* Ag$_3$In [C2/m], Zn-on-In substitution ($\mathrm{Zn_{In}}$), substitution level 1/8: MACE-MPA-0 (machine-learned potential) ΔE$_{sub}$ 0.13 eV
* ordered In$_{0.75}$Ga$_{0.25}$S [Pm], Se-on-S substitution ($\mathrm{Se_{S}}$) (site 4 of 4), substitution level 1/16: r2SCAN meta-GGA ΔE$_{sub}$ 0.24 eV
* Cu2ZnSnS4 [I-4], Na substituting for Cu (site 2 of 2), 1 in 8: BEEF-vdW (remark: doubtful: it includes the strain energy of another functional's geometry) ΔE$_{sub}$ -1.17 eV
* MnHfAs$_2$ [P$\bar{3}$m1], P-on-As substitution ($\mathrm{P_{As}}$) (next to 3 Hf and 3 Mn), substitution level 1/16: optPBE-vdW (remark: doubtful: it includes the strain energy of another functional's geometry) ΔE$_{sub}$ -0.38 eV
* Li$_3$Tl [Fm$\bar{3}$m], Sn-on-Tl substitution ($\mathrm{Sn_{Tl}}$), substitution level 1/8: DFT (PBEsol) ΔE$_{sub}$ -0.68 eV
* BaIrO$_5$ [P$\bar{1}$], Ni-on-Ir substitution ($\mathrm{Ni_{Ir}}$), substitution level 1/4: r2SCAN meta-GGA (remark: doubtful: the cells may be in different spin or electronic states, so their differences needn't come from the stated change) ΔE$_{sub}$ 3.22 eV
* AgCu$_2$PS$_4$ [Pmn2$_1$], Cd-on-Ag substitution ($\mathrm{Cd_{Ag}}$), substitution level 1/4: r²SCAN+SOC (remark: doubtful: it includes the strain energy of another functional's geometry) ΔE$_{sub}$ 0.61 eV
* In6AlPSb6 [P1], Pb substituting for In (site 3 of 3), 1 in 12: MS-B86bl (remark: doubtful: it includes the strain energy of another functional's geometry) ΔE$_{sub}$ 0.86 eV
* RuRhCoAl$_3$ [P4mm], Ga-on-Al substitution ($\mathrm{Ga_{Al}}$) (next to 4 Rh and 4 Ru), substitution level 1/12: HSE06 hybrid DFT ΔE$_{sub}$ 0.81 eV
* Sc$_6$RhAs$_2$ [P31m], Ti-on-Sc substitution ($\mathrm{Ti_{Sc}}$) (12-fold site), substitution level 1/18: MS-PBEl (remark: doubtful: it includes the strain energy of another functional's geometry) ΔE$_{sub}$ 0.14 eV
* Ti3Ta3V2C4 [P3m1], Hf substituting for Ta (site 2 of 3), 1 in 12: r2SCAN meta-GGA (remark: doubtful) ΔE$_{sub}$ -0.13 eV
* WTiSi$_3$C$_5$ [P3m1], B-on-C substitution ($\mathrm{B_{C}}$) (next to 1 Si and 3 Ti), substitution level 1/20: DFT (PBEsol) (remark: doubtful: the cells may differ in a second way, such as a distortion that only some of them made, so their differences needn't come from the stated change) ΔE$_{sub}$ 1.72 eV
* Sc$_3$Zn$_9$Al$_2$ [C2/m], Zr-on-Sc substitution ($\mathrm{Zr_{Sc}}$) (12-fold site), substitution level 1/6: PET-MAD-S 1.6 (machine-learned potential) ΔE$_{sub}$ 0.16 eV
* UAsTe [P4/nmm], P-on-Te substitution ($\mathrm{P_{Te}}$), substitution level 1/8: rVV10 (remark: doubtful: it includes the strain energy of another functional's geometry) ΔE$_{sub}$ 0.26 eV
* MgY$_6$Ru$_5$ [C2/m], Pd-on-Ru substitution ($\mathrm{Pd_{Ru}}$) (site 3 of 3), substitution level 1/10: r²SCAN+rVV10 (remark: doubtful: it includes the strain energy of another functional's geometry) ΔE$_{sub}$ -1.38 eV
* Ca$_2$Au$_3$Bi [P6/mmm], Sr-on-Ca substitution ($\mathrm{Sr_{Ca}}$) (next to 12 Au and 2 Ca), substitution level 1/12: r2SCAN meta-GGA ΔE$_{sub}$ -0.13 eV
* Tl$_2$Hg$_3$Se$_4$ [C2/c], As-on-Se substitution ($\mathrm{As_{Se}}$) (site 1 of 2), substitution level 1/16: HSE06 hybrid DFT ΔE$_{sub}$ 1.77 eV
* Ca$_2$TiPt$_3$Si$_4$ [C222], Pd-on-Pt substitution ($\mathrm{Pd_{Pt}}$) (4-fold site), substitution level 1/9: DFT (PBEsol) ΔE$_{sub}$ 0.62 eV
* NiBiF$_5$ [C2/c], Pb-on-Bi substitution ($\mathrm{Pb_{Bi}}$), substitution level 1/4: r2SCAN meta-GGA (remark: not the ground state) ΔE$_{sub}$ 1.11 eV
* Ta$_7$Mo [Pmmm], W-on-Ta substitution ($\mathrm{W_{Ta}}$) (site 4 of 5), substitution level 1/28: DFT (PBEsol) ΔE$_{sub}$ -0.08 eV
* tetragonal SrTiO3 [I4/mcm], W substituting for Ti, 1 in 8: vdW-DF3-opt2 ΔE$_{sub}$ 3.57 eV
* Mn$_7$Fe$_9$ [Pm$\bar{3}$m], Mo-on-Fe substitution ($\mathrm{Mo_{Fe}}$) (next to 8 Fe), substitution level 1/18: r2SCAN meta-GGA (remark: doubtful: it includes the strain energy of another functional's geometry) ΔE$_{sub}$ -0.12 eV
* BaSiO3 [P212121], Sn substituting for Si, 1 in 8: AM05 (remark: doubtful: it includes the strain energy of another functional's geometry) ΔE$_{sub}$ 4.93 eV
* CsCl-type VRu, Zr-on-vanadium substitution ($\mathrm{Zr_{V}}$), substitution level 1/16: PET-OMat-S (machine-learned potential) ΔE$_{sub}$ -0.24 eV